Simulation summary

With DFT-r2SCAN, we obtain for Al32F in P-43m (no spin) a formation energy of -0.07 eV/atom.
Calculations on Hg3BeSe4 in I-42m with r²SCAN+rVV10 yield a formation energy of -0.39 eV/atom.
With DFT-r2SCAN, we obtain for PaTc2Al in Fm-3m a formation energy of -0.38 eV/atom.
With optB86b-vdW, we obtain for SnSb4Te7 in P-3m1 a formation energy of -0.15 eV/atom. When it is measured, the formation enthalpy is -202.4 kJ/mol (298 K, EMF measurements).
With DFT-r2SCAN, we obtain for Ca2Au9Zn3 in C2/c a formation energy of -0.49 eV/atom.
Calculations on MgIr2Si in Fm-3m with DFT-r2SCAN yield a formation energy of -0.59 eV/atom.
Calculations on La4RuAg in F-43m with r²SCAN+rVV10 yield a formation energy of -0.24 eV/atom.
Calculations on Ba2ZnUO6 in Fm-3m with DFT-r2SCAN yield a formation energy of -3.02 eV/atom.